Computed values

compound & symmetry & functional & remark & result \\
\hline
CaLa4Ag5 intermetallic & P4/mmm, no. 123 & r2SCAN & metallic, and in good metals electrons carry most of the heat & ratio of bulk to shear moduli (K/G) 2.64; longitudinal sound velocity vL 3.29 km s⁻¹; shear wave velocity 1.65 km s⁻¹; Debye velocity 1.85 km s⁻¹; Debye characteristic temperature 183 K; κph,min 0.40 W m-1 K-1 \\
Ca2Au4In3 & Cmce & r2SCAN & - & Au–In nearest-neighbor distance 2.72 Å; Ca–Au nearest-neighbor distance 3.14 Å \\
C44H30N4 & P-1 & r²SCAN+rVV10 & - & hole mass 4° off [10−1] 3.6 mₑ; hole effective mass mh* at 21° from the (100) normal 10 mₑ; hole effective mass at 5° from the b axis 40 mₑ \\
Ca2AgCuF8 (calcium silver copper fluoride) & P-1, no. 2 & r²SCAN shifted to the HSE06 gap & - & refractive index at 589 nm in a direction 48° from the b axis 1.49; principal refractive index at 589 nm (45° from a) 1.62; refractive index at 589 nm in a direction 42° from the b axis 1.66 \\